{"formula": "hcp Ni", "sg": "P63/mmc", "case": "interstitial Cl", "xc": "r2SCAN", "binding energy of an extra chlorine atom to the host lattice [eV]": -3.74, "ΔV_rel(Cl_i) [Å^3]": 20.3, "change in total magnetic moment of the cell on adding one Cl atom [μ_B]": -1.05}
{"formula": "monoclinic Y₂Ir₂Si", "sg": "C2/c, #15", "case": "Clᵢ center", "xc": "r2SCAN", "binding energy of an extra chlorine atom to the host lattice [eV]": -0.14, "ΔV_rel(Cl_i) [Å^3]": 20.7, "change in total magnetic moment of the cell on adding one Cl atom [μ_B]": 0.00}
{"formula": "hexagonal Zr₃Al₃C₅", "sg": "P6₃/mmc, #194", "case": "Clᵢ center", "xc": "r2SCAN", "remark": "for that concentration alone, with the framework broken", "binding energy of an extra chlorine atom to the host lattice [eV]": -4.69}
{"formula": "TaW3", "sg": "Fm-3m", "case": "interstitial Cl", "xc": "r2SCAN", "binding energy of an extra chlorine atom to the host lattice [eV]": -6.49, "ΔV_rel(Cl_i) [Å^3]": 20.3, "change in total magnetic moment of the cell on adding one Cl atom [μ_B]": 0.00}
{"formula": "cubic Fe₂CoSn", "sg": "F4̄3m, #216", "case": "Clᵢ center", "xc": "r2SCAN", "remark": "with the framework broken", "binding energy of an extra chlorine atom to the host lattice [eV]": -4.43}
{"formula": "orthorhombic TiPtSi", "sg": "Pnma, #62", "case": "Clᵢ center", "xc": "r2SCAN", "binding energy of an extra chlorine atom to the host lattice [eV]": -4.53, "ΔV_rel(Cl_i) [Å^3]": 20.6, "change in total magnetic moment of the cell on adding one Cl atom [μ_B]": 0.00}